Computed values

orthorhombic Li$_{2}$Ga$_{2}$GeS$_{6}$(100) surface (Fdd2, no. 43); r²SCAN; E$_{surf}$: 0.5 J/m2
orthorhombic Ac$_{5}$Ni$_{2}$Pd$_{2}$In (Cmcm, no. 63); r²SCAN; magnetization M: 0.0 μB/atom
monoclinic AgAu$_{2}$V$_{3}$O$_{12}$ (C2/c, no. 15); r²SCAN+U; magnetization M: 0.0 μB/atom
monoclinic Cs$_{2}$Hg$_{2}$I$_{4}$Br$_{2}$·H$_{2}$O(011) surface (Pc, no. 7); r²SCAN+rVV10 (remark: perhaps lowered by a distortion); E$_{surf}$: 0.2 J/m2
orthorhombic AgPd$_{2}$GaSe$_{4}$ (Pmmn, no. 59); r²SCAN; calculated direct band gap: 0.87 eV; calculated band-gap energy (incl. SOC): 0.60 eV
rhombohedral LuAg$_{3}$Sb$_{2}$S$_{6}$ (R3, no. 146); r²SCAN+rVV10; bulk elastic modulus: 27 GPa
rhombohedral TlSbF$_{6}$ (thallium hexafluoroantimonate) (R$\bar{3}$, no. 148); r²SCAN; shear modulus μ: 9 GPa; modulus of elasticity: 24 GPa
orthorhombic Ba$_{4}$GeO$_{3}$(110) surface (Cmcm, no. 63); r²SCAN; molecular NH$_{3}$ adsorption energy (DFT, r2SCAN): -0.66 eV